First-principles data

formula  space group  system  theory  density of states within about 0.2 eV of the Fermi level [states/eV per atom]
CuGePS  R3m  +3.38% shear strain between [1-100] and [11-20]  r2SCAN+rVV10  0.056